DFT results

formula; space group; case; method; remark; isotropic ²⁷Al HFCC [MHz]; b(²⁷Al) = (A_∥ − A_iso)/2 [MHz]
theta-alumina; -; (Hf(Al)–Hf(Al)) defect complex, charge +1, spin 1/2, on the Al site with 6 O at a mean 1.93 Å and the Al site with 6 O at a mean 1.93 Å, about Cs symmetry, nucleus: Al with 4 O at 1.74 to 1.78 Å, 3.25 Å from the atom with the most spin, mean of 2 alike; PBEsol on HSE06 geometries; the isotropic part lacks core polarization; 11.7; 0.55
wurtzite AlN; P63mc; Sc on Al's site next to a vacancy of N, charge 0, spin 1/2, about Cs symmetry, nucleus: Al with 3 N at 1.89 to 1.92 Å, 2.99 Å from the atom with the most spin, mean of 2 alike; DD-PBE0 on HSE06 geometries; the isotropic part lacks core polarization; 195; 15.0